Computed values

At the r2SCAN+rVV10 level, the etch step (*O)3SiF + H2O(g) → (*O)2SiF(OH) + *OH (H2O breaking the Si-O back bond) on a-SiO2 surface, OH coverage 4.1 nm⁻² (initial bond lengths at one Si site: Si–F 1.58 Å, Si–O 1.60, 1.61, 1.64 Å, cell area 1.45 nm²) (remark: this method missed its lab check on barriers; a higher saddle may lie on the way; one patch of a glass that a learned potential made; one site of one small amorphous model; the reference surface relaxed to a lower form; the surface is metastable, as it has a lower form) shows a barrier height measured from the adsorbed state of 1.32 eV, a transition-state energy vs. reactants at infinite separation of 0.62 eV and a transition-state energy relative to the final state, E_TS − E_FS of 1.99 eV.
At the RPBE//r2SCAN+rVV10 level, the reaction Ge2H6(g) → Ge2H5* + H* (dissociative adsorption) at two top atoms that surface each other across a trough (bare Si and bare Si) on H-covered Si(110) surface, apart from the reacting sites (1.25 nm² supercell) (remark: r2SCAN+rVV10 missed its lab check on barriers; a barrierless path may exist) shows a ΔE‡ (from the adsorbed state) of 0.02 eV, a saddle-point energy relative to the separated reactants of 0.26 eV, a reverse barrier height E_b,rev of 2.21 eV and an overall energy barrier (largest rise from any state to a later one) of 0.26 eV.